First-principles data

Compound; System; Method; Remark; Energy with respect to the energetically favoured geometry of site symmetry 3m [eV]; Mean nearest-neighbour distance of tin [Å]; Shortest Sn nearest-neighbor distance [Å]; Maximum Sn–ligand bond length [Å]; Sn displacement from the substitutional site [Å]
4H-SiC (P63mc) with a substitutional Sn concentration of 3.0×10²¹/cm³ (6.25% of Si lattice sites); periodic array of neutral dopants, site beside 4 C (hexagonal), at the undoped r2SCAN lattice, a competing form, moved to the site beside 4 C (quasi-cubic), site symmetry 3m; r2SCAN meta-GGA; not checked against measurements; 0.06; 2.055; 2.048; 2.075; 0.03